{"compound": "C4H5N3O2", "space_group": "P1, no. 1", "system": "+1% uniaxial strain along [010]", "method": "r²SCAN+D3(BJ)", "remark": "doubtful", "electron effective mass m* [m₀]": 3.27}
{"compound": "KMnCl3", "space_group": "Pm-3m", "system": "at 4 GPa", "method": "SCAN", "remark": "doubtful", "electron effective mass m* [m₀]": 2.47}
{"compound": "C2H6S2", "space_group": "P212121", "system": "+1.5% shear strain between [100] and [010]", "method": "rVV10", "remark": "doubtful: the cell isn't fully relaxed", "electron effective mass m* [m₀]": 1.54}
{"compound": "C8H8BrNSe2", "space_group": "P21", "system": "at 2 GPa", "method": "HISS", "electron effective mass m* [m₀]": 1.95}
{"compound": "MoSnCu6S8", "space_group": "F-43m, no. 216", "system": "at 8 GPa", "method": "DFT-HSE06", "electron effective mass m* [m₀]": 2.31}
{"compound": "Sc2AlGaN4", "space_group": "Pm", "system": "at 20 GPa", "method": "DFT-PBEsol", "electron effective mass m* [m₀]": 0.59}
{"compound": "AlAgMgSe3", "space_group": "Cm, no. 8", "method": "DFT-PBEsol", "electron effective mass m* [m₀]": 0.14}
{"compound": "SnSi4O9", "space_group": "C2, no. 5", "system": "at 6 GPa", "method": "r²SCAN+rVV10", "remark": "doubtful", "electron effective mass m* [m₀]": 1.37}
{"compound": "CuSrSF", "space_group": "P4/nmm, no. 129", "system": "-3.6% uniaxial strain along [001], other dimensions held", "method": "DFT-r2SCAN", "electron effective mass m* [m₀]": 0.37}
{"compound": "CdH12TeO9", "space_group": "R3, no. 146", "method": "DFT-PBEsol", "remark": "doubtful", "electron effective mass m* [m₀]": 1.57}
{"compound": "ZnAu2SiS3Te", "space_group": "Cm, no. 8", "method": "DFT-PBEsol", "electron effective mass m* [m₀]": 0.37}
{"compound": "SnTeS4", "space_group": "P-1, no. 2", "system": "-1% biaxial strain in the (100) plane", "method": "r²SCAN+D3(BJ)", "electron effective mass m* [m₀]": 0.63}
{"compound": "tantalum(V) oxide (Ta2O5)", "space_group": "C2/m, no. 12", "system": "+1.6% uniaxial strain along [001]", "method": "DFT-HSE06", "electron effective mass m* [m₀]": 0.72}
{"compound": "AlInHg2Cl4", "space_group": "Cm, no. 8", "method": "DFT-PBEsol", "electron effective mass m* [m₀]": 0.61}
{"compound": "Ir2Sn2SeS", "space_group": "Pc", "system": "+1.2% biaxial strain in the (010) plane", "method": "DFT-PBEsol", "electron effective mass m* [m₀]": 2.01}
{"compound": "K4Cu2AsSb", "space_group": "Amm2", "system": "-3% uniaxial strain along [100], other dimensions held", "method": "DFT-PBEsol", "electron effective mass m* [m₀]": 0.37}
{"compound": "layered perovskite strontium pyroniobate", "space_group": "Cmc21, no. 36", "system": "-1.5% biaxial strain in the (001) plane", "method": "DFT-PBEsol", "electron effective mass m* [m₀]": 1.09}
{"compound": "Sn2ZnCdCs4", "space_group": "C2/m, no. 12", "method": "DFT-PBEsol", "electron effective mass m* [m₀]": 0.49}
{"compound": "Mg3Cd2S3Se2", "space_group": "Imm2, no. 44", "system": "+0.8% biaxial strain in the (010) plane", "method": "DFT-r2SCAN", "electron effective mass m* [m₀]": 0.21}
{"compound": "HgCdTl4Si2Se8", "space_group": "P-42m, no. 111", "method": "DFT (LDA)", "electron effective mass m* [m₀]": 0.39}
{"compound": "CaLaPTe", "space_group": "R3m", "method": "DFT-PBEsol", "electron effective mass m* [m₀]": 0.36}
{"compound": "AuLa2LiO2S2", "space_group": "P-4m2, no. 115", "method": "DFT-HSE06", "electron effective mass m* [m₀]": 0.36}
{"compound": "Sr2BiPO6", "space_group": "Cmc21", "method": "DFT-HSE06", "electron effective mass m* [m₀]": 0.90}
{"compound": "Mg3Be2Se2Te3", "space_group": "R3m, no. 160", "system": "+2% biaxial strain in the (0001) plane, other dimensions held", "method": "r²SCAN+rVV10", "electron effective mass m* [m₀]": 0.25}
{"compound": "Ge2ZrSnO6", "space_group": "P4/mmm, no. 123", "method": "LAK", "electron effective mass m* [m₀]": 0.33}
{"compound": "Pb7Se3Te4", "space_group": "R-3m, no. 166", "system": "R-3m order with 43% unlike pairs", "method": "DFT-PBEsol", "electron effective mass m* [m₀]": 0.12}
{"compound": "RhPbRbF6", "space_group": "F-43m, no. 216", "method": "MN15-L", "electron effective mass m* [m₀]": 0.75}
{"compound": "BaSr3O3", "space_group": "Imm2", "system": "-1% biaxial strain in the (001) plane", "method": "DFT-r2SCAN", "remark": "doubtful", "electron effective mass m* [m₀]": 0.39}
{"compound": "C20H20S2", "space_group": "P-1", "system": "at 2 GPa", "method": "HSE06+D3", "remark": "doubtful", "electron effective mass m* [m₀]": 2.28}
{"compound": "Rb2PdH6", "space_group": "Fm-3m", "system": "+1% biaxial strain in the (001) plane", "method": "LDA+SOC", "remark": "doubtful", "electron effective mass m* [m₀]": 0.68}
{"compound": "KB2SbO6", "space_group": "R-3, no. 148", "method": "DFT-PBEsol", "electron effective mass m* [m₀]": 0.84}
{"compound": "ZnSc2SnO6", "space_group": "R3", "system": "on the lattice of ZnIn2SnO6", "method": "DFT-r2SCAN", "electron effective mass m* [m₀]": 0.44}